{"compound": "Ag3InGa2Se6", "space_group": "I-4", "system": "(103) surface, ending in 2 Se over Se and 3 Ga, from the bulk band edges", "method": "r²SCAN+rVV10", "electron affinity [eV]": 5.03}
{"compound": "LaP3O9", "space_group": "C2221", "system": "(010) surface, ending in 2 O over 2 P, from the bulk band edges", "method": "r²SCAN", "electron affinity [eV]": 4.76}
{"compound": "CuP15", "space_group": "P-1, #2", "system": "(1-10) facet, outermost layer P, subsurface P, P, 2 P, P and P, from the bulk band edges", "method": "HSE06", "electron affinity [eV]": 4.04}
{"compound": "CdGe2MgP4", "space_group": "I-4, #82", "system": "(110) facet, outermost layer P, subsurface MgGe, from the bulk band edges", "method": "HSE06", "electron affinity [eV]": 3.46}
{"compound": "CdO3Zn2", "space_group": "Cc, #9", "system": "(010) facet, outermost layer CdZnO, subsurface O, from the bulk band edges", "method": "r²SCAN", "electron affinity [eV]": 5.20}
{"compound": "CuI", "space_group": "P-3m1", "system": "(0001) surface, ending in I over Cu, from the bulk band edges", "experiment": "CuI (F-43m): electron affinity = 3 eV", "method": "r²SCAN+rVV10", "electron affinity [eV]": 2.81}
{"compound": "Na2GeTeO6", "space_group": "P-31c", "system": "(0001) surface, ending in Na over 3 O, from the bulk band edges", "method": "r²SCAN", "electron affinity [eV]": 1.43}
{"compound": "C2H4LiO5P", "space_group": "P2_1/c, #14", "system": "(001) facet, outermost layer H, subsurface H (out of HO), O (out of HO), H, C, a half-occupied layer of O, P, a half-occupied layer of O, C, H (out of HO), O (out of HO), LiO and H, from the bulk band edges", "method": "r²SCAN+rVV10", "electron affinity [eV]": 1.37}
{"compound": "marcasite FeS2", "system": "(101) facet, outermost layer S, subsurface Fe, from the bulk band edges", "method": "r²SCAN", "electron affinity [eV]": 3.81}
{"compound": "F2FeO2Sb", "space_group": "C2/c, #15", "system": "(11-1) facet, outermost layer F, subsurface Sb, from the bulk band edges", "method": "HSE06", "electron affinity [eV]": 4.38}
{"compound": "Mg2NiO8Ta2", "space_group": "C2/c, #15", "system": "(100) facet, outermost layer a half-occupied layer of Ni, subsurface O, from the bulk band edges", "method": "r²SCAN+U", "electron affinity [eV]": 2.32}
{"compound": "Bi3ScSe6", "space_group": "P2_1/m, #11", "system": "(10-1) facet, outermost layer Bi (out of BiSe), subsurface Se (out of BiSe) and Se, from the bulk band edges", "method": "HSE06", "electron affinity [eV]": 3.57}
{"compound": "Ni5O15Sr6", "space_group": "R32, #155", "system": "(10-11) facet, outermost layer SrO, subsurface Ni, from the bulk band edges", "method": "HSE06", "electron affinity [eV]": 2.73}
{"compound": "AgPO3", "space_group": "P21/c", "system": "(10-1) surface, ending in O over Ag, PO2, O and P, from the bulk band edges", "method": "HSE06", "electron affinity [eV]": 3.75}
{"compound": "BiS6Sb3", "space_group": "P2_1/m, #11", "system": "(10-1) facet, outermost layer Sb, subsurface S and S, from the bulk band edges", "method": "r²SCAN+rVV10", "electron affinity [eV]": 4.06}
{"compound": "Sr3Ga3N5", "space_group": "P-1", "system": "(10-1) surface, ending in Sr over Ga, from the bulk band edges", "method": "HSE06", "electron affinity [eV]": 0.51}
{"compound": "10H-SiC", "space_group": "P3m1", "system": "(10-10) surface, ending in Si2C2 (out of Si3C3) over Si4C4, from the bulk band edges", "experiment": "SiC (phase not stated): electron affinity = 4 eV", "method": "r²SCAN", "electron affinity [eV]": 3.48}
{"compound": "BeGe2N4Zn", "space_group": "I-4, #82", "system": "(110) facet, outermost layer ZnGeN2, subsurface N, from the bulk band edges", "method": "r²SCAN", "electron affinity [eV]": 3.09}
{"compound": "Sr2CoTaO6", "space_group": "Fm-3m", "system": "(100) surface, ending in CoTaO4 over Sr2O2, from the bulk band edges", "method": "HSE06", "electron affinity [eV]": 3.15}
{"compound": "Al3Cs2F12Na", "space_group": "R-3m, #166", "system": "(01-12) facet, outermost layer Cs, subsurface 2 F, from the bulk band edges", "method": "r²SCAN", "electron affinity [eV]": -0.11}
{"compound": "YIrF7", "space_group": "P21/c", "system": "(100) surface, ending in F over F, from the bulk band edges", "method": "r²SCAN", "electron affinity [eV]": 7.32}
{"compound": "As4CaMg5", "space_group": "P-3m1, #164", "system": "(0001) facet, outermost layer a half-occupied layer of Mg, subsurface As, from the bulk band edges", "method": "r²SCAN", "electron affinity [eV]": 2.31}
{"compound": "CdCu2Se4Si", "space_group": "I-42m, #121", "system": "(103) facet, outermost layer Se, subsurface Si, from the bulk band edges", "method": "HSE06", "electron affinity [eV]": 4.22}
{"compound": "Cr2GaO8Rb", "space_group": "C2/m, #12", "system": "(001) facet, outermost layer a half-occupied layer of Rb, subsurface O, from the bulk band edges", "method": "HSE06", "electron affinity [eV]": 2.56}